First-principles data

According to optPBE-vdW, Sb2S2Se (R-3m) (at 4.5 GPa) has a volume of 24.0 Å³/atom.
At the HSE level, monoclinic CuRhTi (C2/c, monoclinic) shows a volume of 13.8 Å³/atom.